Computed values

1. α-cristobalite SiO2(101) with 4.9 single silanols per nm², band of the Si-O stretch of OH bonded to Si (mixed with the motion of the slab's own bonds; bend of OH bonded to Si; the higher in wavenumber of 2 such; 8 modes per cell) at the reacting site before the step O-MoOCl3* + H → O-MoOCl2* + HCl (earlier: MoOCl4 binds at O-H and loses Cl as HCl), 1.6 nm² cell: r2SCAN+rVV10 average bond length for the stretching mode 1.624 Å, longitudinal interatomic force constant (Cartesian IFC) of the bond 27.2 eV/Å², share of the assigned vibration in the band 52 %